Simulation summary

At the r²SCAN with HSE06 band edges level, Mn on Mg's site in CaMg3(CO3)4 (R32) shows a (2+/+) thermodynamic transition level above the valence band edge of 0.91 eV, a (2+/+) thermodynamic transition level below the conduction band edge of 6.12 eV, a (+/0) thermodynamic transition level above the valence band edge of 2.10 eV, a (+/0) thermodynamic transition level below the conduction band edge of 4.94 eV, a (0/-) thermodynamic transition level above the valence band edge of 6.24 eV and a (0/-) thermodynamic transition level below the conduction band edge of 0.79 eV.
According to DFT-r2SCAN, the (101) surface plane of Cd2SnSiP4 (I-4) (terminated by a half-occupied layer of P over Cd, from the bulk band edges) has an EA of 4.02 eV.
According to DFT-HSE06, the (111) surface plane of double perovskite Sr2AlTaO6 (terminated by a half-occupied layer of Al over SrO3, from the bulk band edges) has an ionization energy of 5.36 eV.
At the r²SCAN with HSE06 band edges level, Li_Zn in Cu2ZnSiTeS3 (Cm) (under the most favorable growth conditions for the defect) shows an energy of defect formation with the Fermi level at the gap centre of -0.20 eV.
According to DFT-r2SCAN, the (0001) surface of LaIr3Si7 (R-3c) (ending in half a plane of La over 3 Si, from the bulk band edges) has an EA of 3.66 eV.
At the r²SCAN+rVV10 with HSE06 band edges level, Mo_i in ordered W0.5Mo0.5S2 (Amm2) (under the most favorable growth conditions for the defect) shows a charge-state -3 formation energy (EF at the VB maximum) of 9.15 eV.
At the r²SCAN+rVV10 level, InAsTe3 (P21/m) shows an energy per unit area required to peel a layer from the bulk of 20.1 meV Å⁻², an exfoliation energy of 59 meV atom⁻¹ and a monolayer ionization energy of 5.31 eV.
At the DFT-r2SCAN level, the S_O-V_O complex in wurtzite ZnO shows a lowest energy found relative to the nearest-neighbour configuration for defects 4.56 Å apart in charge state +2 of 0.12 eV.